DFT results

1. KRhS2 [P-3m1, No. 164]: DFT-PBEsol electron effective mass 0.43 electron masses
2. YGdAl4 [F-43m]: PET-OMat-S (machine-learned potential) formation energy -0.54 eV per atom
3. TaNbCN [P-6m2, No. 187]: SevenNet-0 (machine-learned potential) shear modulus (Hill average) 120.7 GPa, Young's modulus (Hill average) 316.5 GPa, elastic constant C11 424.2 GPa, elastic constant C12 161.1 GPa, elastic constant C13 187.2 GPa, elastic constant C33 651.7 GPa
4. Sn4PbSe5 [I4/m, No. 87], at 2 GPa: DFT-PBEsol lattice constant a 9.360 Å, lattice constant c 5.914 Å, density 6.903 g/cm³, mean distance to the nearest neighbour 2.933 Å, shortest distance from Sn to its first shell of neighbours 2.927 Å, longest distance from Sn to its first shell of neighbours 2.963 Å
5. MgHgZnS3 [P3m1, No. 156]: PET-OMAD-S+D3(BJ) (machine-learned potential) (remark: without LO-TO splitting) highest zone-center phonon 378 cm⁻¹
6. CoCu5 [P4/mmm, No. 123], +2.25% uniaxial strain along [001]: PBEsol+SOC magnetic moment 0.28 μB per atom
7. K2Ca2SbBi [P4mm, No. 99]: rev-vdW-DF2 volume 39.8 Å³ per atom
8. BaCaN4 [C2, No. 5], -3% biaxial strain in the (001) plane, other dimensions held: WC density of states within about 0.2 eV of the Fermi level 0.447 states/eV per atom